First-principles data

When the mean line of the regular Hf atoms inside the amorphous HfO2 in a stack of HfO2/SiO2 bilayer on (001) silicon is calculated with r²SCAN ΔSCF on HSE06 geometries (remark: one small model of the interface), the difference of the Hf 4f binding energy from that of gaseous HfF4 (the solid's counted from the valence band maximum of Si, and the gas's from the vacuum level) is -8.02 eV.
When a Hf atom (bonded to 6 O at 2.01 to 2.23 Å; 2.1 Å from the defect's centre; 3.1 Å into the orthorhombic Hf0.5Zr0.5O2 from the electrode's outer plane that the polarization points away from) at an O vacancy (1.4 Å outside the electrode's outer plane that the polarization points away from) in a stack of orthorhombic Hf0.5Zr0.5O2 sandwiched between W(001) electrodes with 6.0 additional O atoms/nm² is calculated with LAK ΔSCF on r²SCAN geometries (remark: atoms' shifts narrowly missed their lab check; one small model of the interface; the stack has a lower, rebuilt form; atoms move off their sites; the defect has rebonded away from its first site; the oxide's binding energies are probably too high), the difference of the Hf 4f binding energy from that of gaseous HfF4 (the solid's counted from the Fermi level, and the gas's from the vacuum level) is -8.68 eV.